Compound  Symmetry  System  Method  Remark  Substitution energy E_sub [eV]
BiSb3S3Te3  -  substitutional Mg on the Sb site (Mg_Sb) (site 2 of 3) in a sheet, 1 in 6  DFT (LDA)  doubtful: it includes the strain energy of another functional's geometry  -1.2
magnesium aluminate  R3m, no. 160  substitutional F on the O site (F_O) (site 2 of 4), 1 in 16  PBE+D4  doubtful: it includes the strain energy of another functional's geometry  2.8
BiSbSeTe2  R3m, no. 160  substitutional Hf on the Sb site (Hf_Sb), 1 in 7  DFT-PBE  doubtful: it includes the strain energy of another functional's geometry  -1.9
TiSiC2  P3m1  Nb substituting for Ti (site 3 of 3), 1 in 9  DFT-PBEsol  -  0.5
YAl2Ge2  P-3m1  Bi substituting for Ge, 1 in 12  DFT-PBEsol  doubtful: it includes the strain energy of another functional's geometry  1.4
chalcopyrite copper indium diselenide  I-42d, no. 122  substitutional Sn on the In site (Sn_In), 1 in 8  PET-MAD-S 1.6 (machine-learned potential)  -  1.2
potassium tetrafluoroiodate  Fmmm, no. 69  substitutional Se on the I site (Se_I), 1 in 4  PET-OMat-S+D3(BJ) (machine-learned potential)  -  0.5
MgSiO3  R3c  F substituting for O, 1 in 24  SevenNet-0 (machine-learned potential)  -  1.2
IrZr2  I4/mcm, no. 140  substitutional Ag on the Ir site (Ag_Ir), 1 in 8  DFT-PBEsol  -  2.1
ordered GaP0.5As0.5  Pm, no. 6  substitutional Ge on the As site (Ge_As) (site 1 of 3), 1 in 6  DFT-r2SCAN  doubtful  1.5
NiFe2  P-3m1, no. 164  substitutional Cu on the Ni site (Cu_Ni), 1 in 9  DFT-PBEsol  -  0.3
zinc metagermanate ilmenite  -  substitutional Si on the Ge site (Si_Ge), 1 in 8  DFT-PBEsol  doubtful  -2.7
Ge5Si  P21, no. 4  substitutional Bi on the Si site (Bi_Si), 1 in 4  DFT-PBEsol  doubtful  1.0
SrAl4  I4/mmm  La substituting for Sr, 1 in 5  DFT-PBEsol  -  -0.5
ordered CdS0.625Se0.375  P3m1, no. 156  substitutional Cl on the S site (Cl_S) (site 3 of 5), 1 in 15  DFT-PBEsol  -  0.4
PdPt3Si2  C222, no. 21  substitutional In on the Pd site (In_Pd), 1 in 4  PET-OMat-S (machine-learned potential)  -  2.3